Simulation summary

| Crystal | Case | Theory | Remark | Mean length of the stretching bonds [Å] | Cartesian force constant between the bond's two atoms (along the bond) [eV/Å²] | Hydrogen-bond length from H to N [Å] |
|---|---|---|---|---|---|---|
| hydroxylated α-cristobalite SiO2(101) (single silanols, 4.9 OH/nm²) | band of the O-H stretch of hydrogen-bonded OH bonded to Si (one mode per cell) at the reacting site after the step O-H* + HfCp(NMe2)3 → O-Hf(NMe2)3* + CpH, 1.6 nm² supercell | r²SCAN+rVV10 | the product may have lower forms | 1.023 | 25.2 | 1.68 |